zirconium molybdenum nitride (ZrMoN₂) (P4/mmm) by WC -> DOS near EF (about ±0.2 eV) 0.662 states/eV per atom, avg. Fermi velocity vF 5.004 10⁵ m/s
Ge₂SiN₄ (Pm) by DFT (LDA) -> unit-cell parameter a 7.847 angstrom, lattice parameter b 3.005 angstrom, length of lattice vector c 7.857 angstrom, mass density 4.739 g cm⁻³, mean NN distance 1.773 angstrom, angle between the a and c axes of the conventional cell 119.8 °
barium erbium manganese oxide (BaErMn₄O₇) (P1) by PBE+U -> E_form -2.5 eV/atom
copper indium gallium selenide (Cu₂InGaSe₄) (I4̄), +1.5% isotropic strain within the (001) plane by DFT-PBE -> unit-cell parameter a 5.862 angstrom, length of lattice vector c 11.35 angstrom, mass density 5.343 g cm⁻³, mean NN distance 2.480 angstrom, min. Se–1NN distance 2.446 angstrom, longest Se–X distance (X = first-shell neighbor) 2.648 angstrom
hexagonal NiSe (P63/mmc) by AM05 -> DOS near EF (about ±0.2 eV) 0.634 states/eV per atom
rhodium(IV) oxide, 2D sheet, both in-plane lattice constants changed by +2% by DFT-PBEsol -> lowest zone-centre optic mode frequency (negative when imaginary) 442.3 cm^-1
CuAu-ordered InGaSb₂, -3% isotropic strain within the (110) plane by DFT-PBE -> out-of-plane strain ε⊥ for the (110) orientation 2.855 %
GeIn (Pm3̄m), lattice fixed to that of PdIn by SevenNet-0 (machine-learned potential) -> c11 159.6 GPa, c12 159.5 GPa, c44 28.33 GPa